Computed values

clean (001) face of TiSi₂ in the C54 structure, surface Ti atom (bonded to 7 Si, and to Cl of the adsorbate; 0.1 Å above the adsorbate-free surface's top heavy atom) beside reacted HCl (split into Cl (on Ti) and H (on Si and Ti)), coverage 0.64 per nm² / RPBE ΔSCF on r²SCAN+rVV10 geometries (remark: its lab check passed, but had no case like this; the thin slab distorts; the surface is metastable, as it has a lower form; includes a rearrangement of the slab; other products may be lower) / core-level Ti 2p3/2 binding-energy shift (relative to the substrate's own line): 0.63 eV
heavily sulfur-doped ZnO (P63mc, 2.78% of the oxygen replaced, 1.2×10²¹ dopant atoms/cm³), periodic array of neutral dopants, at the undoped r2SCAN lattice, no spin-orbit coupling / LAK on r²SCAN geometries (remark: the same calculation in HSE06 missed its lab check) / computed change in the band gap on doping (between the host-like band edges): 0.017 eV